First-principles data

With DFT-r2SCAN, we obtain for InGaBN3 (Imm2) a direction-averaged hole mass m$_h$ (harmonic mean) of 0.395 m_0.

With DFT (LDA), we obtain for ordered In$_{0.25}$Al$_{0.75}$As (R3m) a direction-averaged hole mass m$_h$ (harmonic mean) of 0.191 m_0.

Calculations on Ga1 P1 (at 8 GPa) with DFT-PBE yield a direction-averaged hole mass m$_h$ (harmonic mean) of 0.221 m_0. In the lab, Ga1 P1 (F-43m) at ambient pressure shows a hole mass of 0.5 m_e (mean value).

Calculations on 2H-SnS$_2$ (-3% biaxial strain parallel to (0001), zero out-of-plane strain) with r2SCAN+D3(BJ) yield a direction-averaged hole mass m$_h$ (harmonic mean) of 0.528 m_0, a strain energy per atom of 24.30 meV per atom and an average in-plane stress (tensile positive) of -6.021 GPa.

Calculations on Al2S3 (R-3c) with DFT-PBEsol yield a direction-averaged hole mass m$_h$ (harmonic mean) of 0.656 m_0, a shear modulus (VRH average) of 56.18 GPa, a Young's modulus (Voigt–Reuss–Hill average) of 142.6 GPa, a second-order elastic constant C$_{11}$ of 183.3 GPa and a second-order elastic constant C$_{12}$ of 70.39 GPa.

With GLLB-SC, we obtain for cubic perovskite CsCaBr3 (Pm-3m) (remark: doubtful) a direction-averaged hole mass m$_h$ (harmonic mean) of 1.478 m_0.

With DFT-r2SCAN, we obtain for Al2 As2 In1 Sb1 (I-4m2) (fixed GaAl$_2$As$_2$Sb cell) a direction-averaged hole mass m$_h$ (harmonic mean) of 0.208 m_0.

Calculations on Ba3PbSe4 (Pm-3m) with DFT-PBEsol (remark: doubtful) yield a direction-averaged hole mass m$_h$ (harmonic mean) of 0.215 m_0.